{"compound": "Cd4TeSe2S", "space_group": "I-42m, tetragonal", "method": "r2SCAN+rVV10 with HSE06 band edges", "p-type pinning level above the valence band edge [eV]": -0.08, "depth of the n-type pinning level below E_C [eV]": -0.78}